First-principles data

DFT-PBEsol run on TaNb3Co8Al4 (Pm-3m) finished: mixing energy relative to NbCo2Al and TaCo2Al in the Fm-3m structure = -0.209 meV atom⁻¹
LAK run on Ta3NbCo8Al4 (Pm-3m) (remark: doubtful: it includes the strain energy of another functional's geometry) finished: mixing energy relative to NbCo2Al and TaCo2Al in the Fm-3m structure = -0.201 meV atom⁻¹